Simulation summary

| crystal | symmetry | system | functional | remark | result |
|---|---|---|---|---|---|
| IGZO (InGaZnO4) | P2/m | (Sn_{Ga}–O_{i}) defect complex, Ga/Zn order: rows, net charge: 0, spin: 1/2, symmetry: ~C1 | PBEsol on HSE06 geometries | this charge is never the stable one | net spin on all the Ga atoms 0.00 electrons; net spin on all the In atoms 0.00 electrons; net spin on all the O atoms 0.98 electrons; net spin on all the Sn atoms 0.00 electrons; net spin on all the Zn atoms 0.01 electrons |
| α-gallium nitride | - | (Ge_{Ga}–V_{Ga}) defect complex, +1 charge state, S = 3/2, symmetry close to C1 | DD-PBE0 on HSE06 geometries | the ground state is unsure | net spin on all the Ga atoms -0.03 electrons; net spin on all the Ge atoms 0.00 electrons; net spin on all the N atoms 3.03 electrons |